Simulation summary

Formula	Case	Theory	Remark	Result
uncovered (110) face of tantalum	surface Ta atom (bonded to 10 Ta, and to N of the adsorbate; 0.4 Å above the adsorbate-free surface's top heavy atom) beside intact adsorbed SiMe3(NHSiMe3), coverage 0.81 per nm²	r2SCAN ΔSCF on r2SCAN+rVV10 geometries	its lab check passed, but had no case like this	Ta 4f7/2 binding energy (referenced to the Fermi level, calibrated to one measured line) 22.41 eV; ΔBE(Ta 4f7/2) vs. the substrate peak 0.85 eV; initial-state contribution to the Ta 4f7/2 core-level shift relative to the substrate peak 0.96 eV; final-state term of ΔE_B(Ta 4f7/2) relative to the substrate peak -0.11 eV
distorted cubic TaN(100) without adsorbates	surface Ta atom (bonded to 5 N, and to O of the adsorbate; 0.6 Å below the adsorbate-free surface's top heavy atom; one of 2 alike) beside intact adsorbed EtCOOH, coverage 0.65 per nm²	r2SCAN ΔSCF on r2SCAN+rVV10 geometries	its lab check passed, but had no case like this; the thin slab distorts; the surface is metastable, as it has a lower form; the slab is probably too thin, so it may be 0.4 eV off; its calibration, in a metal, may not carry over; at best metastable, as a reacted form is lower	Ta 4f7/2 binding energy (referenced to the Fermi level, calibrated to one measured line) 23.90 eV